Calculated properties

Formula  Space group  Functional  Result
ZrMnFe intermetallic  Imma  r2SCAN  average QTAIM charge of Zr 1.25 e; average QTAIM charge of Mn -0.46 e; average QTAIM charge of Fe -0.78 e
KEuMnO$_{3}$ (potassium europium manganese oxide)  Cmcm  r2SCAN+U  average QTAIM charge of K 0.85 e; average QTAIM charge of Eu 1.92 e; average QTAIM charge of Mn 1.37 e; average QTAIM charge of O -1.38 e
Mg2GaSi  Amm2  r2SCAN  average QTAIM charge of Mg 1.58 e; average QTAIM charge of Ga -1.36 e; average QTAIM charge of Si -1.79 e
AmTi2O6  C2/m  r2SCAN  average QTAIM charge of Am 2.45 e; average QTAIM charge of Ti 2.35 e; average QTAIM charge of O -1.19 e
CsPb2MnBr8  P-1  r2SCAN+U+rVV10  average QTAIM charge of Cs 0.86 e; average QTAIM charge of Pb 1.21 e; average QTAIM charge of Mn 1.40 e; average QTAIM charge of Br -0.58 e
MgAl$_{4}$O$_{7}$ (magnesium aluminum oxide)  C2/c  r2SCAN  average QTAIM charge of Mg 1.77 e; average QTAIM charge of Al 2.57 e; average QTAIM charge of O -1.72 e
C$_{17}$H$_{16}$N$_{2}$O$_{4}$S  P$\bar{1}$  r2SCAN+rVV10  average QTAIM charge of C 0.33 e; average QTAIM charge of H 0.09 e; average QTAIM charge of O -1.19 e; average QTAIM charge of N -1.32 e; average QTAIM charge of S 0.34 e
La$_{3}$LuCu$_{2}$O$_{8}$ (lanthanum lutetium copper oxide)  P4mm  r2SCAN+U  average QTAIM charge of La 2.10 e; average QTAIM charge of Lu 2.21 e; average QTAIM charge of Cu 1.05 e; average QTAIM charge of O -1.33 e
La$_{2}$Ni$_{3}$RhSn$_{4}$ intermetallic  P$\bar{4}$m2  r2SCAN  average QTAIM charge of La 1.54 e; average QTAIM charge of Ni -0.59 e; average QTAIM charge of Rh -0.93 e; average QTAIM charge of Sn -0.10 e
Ca$_{4}$RhGe (calcium rhodium germanide)  C2/c  r2SCAN  average QTAIM charge of Ca 1.22 e; average QTAIM charge of Rh -2.29 e; average QTAIM charge of Ge -2.60 e
Rb2YTe3O12  R-3m  r2SCAN  average QTAIM charge of Rb 0.92 e; average QTAIM charge of Y 2.30 e; average QTAIM charge of Te 3.51 e; average QTAIM charge of O -1.22 e
Cs$_{2}$GaTiBr$_{6}$ (cesium gallium titanium bromide)  Immm  r2SCAN+U+rVV10  average QTAIM charge of Cs 0.87 e; average QTAIM charge of Ga 0.72 e; average QTAIM charge of Ti 1.78 e; average QTAIM charge of Br -0.71 e
Ta6VOs  I4/mmm  r2SCAN  average QTAIM charge of Ta 0.26 e; average QTAIM charge of V 0.49 e; average QTAIM charge of Os -2.03 e
Ca$_{4}$InSi$_{3}$ (calcium indium silicide)  Pmm2  r2SCAN  average QTAIM charge of Ca 1.36 e; average QTAIM charge of In -1.16 e; average QTAIM charge of Si -1.42 e
AgGa$_{4}$Te$_{7}$ (silver gallium telluride)  Pmn2$_{1}$  r2SCAN+rVV10  average QTAIM charge of Ag 0.13 e; average QTAIM charge of Ga 0.67 e; average QTAIM charge of Te -0.40 e
C14H36Cd2Cl8N6  P-1  r2SCAN+rVV10  average QTAIM charge of N -1.09 e; average QTAIM charge of H 0.16 e; average QTAIM charge of Cd 1.14 e; average QTAIM charge of C 0.30 e; average QTAIM charge of Cl -0.69 e
La6As2P3Te  C2/m  r2SCAN+rVV10  average QTAIM charge of La 1.67 e; average QTAIM charge of As -1.70 e; average QTAIM charge of P -1.77 e; average QTAIM charge of Te -1.29 e
GdYZr2Sb2  I4mm  r2SCAN+rVV10  average QTAIM charge of Gd 1.29 e; average QTAIM charge of Y 1.50 e; average QTAIM charge of Zr 0.58 e; average QTAIM charge of Sb -1.97 e
Fr$_{2}$KCu$_{2}$Cl$_{6}$ (francium potassium copper chloride)  C2/m  r2SCAN+rVV10  average QTAIM charge of Fr 0.89 e; average QTAIM charge of K 0.85 e; average QTAIM charge of Cu 0.78 e; average QTAIM charge of Cl -0.70 e
K$_{3}$NiF$_{6}$ (potassium nickel fluoride)  I4/m  r2SCAN+U  average QTAIM charge of K 0.90 e; average QTAIM charge of Ni 1.74 e; average QTAIM charge of F -0.74 e
Pd$_{3}$Zn$_{3}$Si (palladium zinc silicide)  R$\bar{3}$m  r2SCAN  average QTAIM charge of Pd -0.59 e; average QTAIM charge of Zn 0.47 e; average QTAIM charge of Si 0.35 e
MnZrSnO$_{6}$ (manganese zirconium tin oxide)  P4$_{2}$nm  r2SCAN+U  average QTAIM charge of Mn 2.08 e; average QTAIM charge of Zr 2.72 e; average QTAIM charge of Sn 2.60 e; average QTAIM charge of O -1.23 e
Cs$_{2}$ZrTe$_{3}$ (cesium zirconium telluride)  Cmcm  r2SCAN+rVV10  average QTAIM charge of Cs 0.78 e; average QTAIM charge of Zr 1.75 e; average QTAIM charge of Te -1.11 e
KIn2PaCl8  P2/m  r2SCAN+rVV10  average QTAIM charge of K 0.88 e; average QTAIM charge of In 0.82 e; average QTAIM charge of Pa 2.65 e; average QTAIM charge of Cl -0.64 e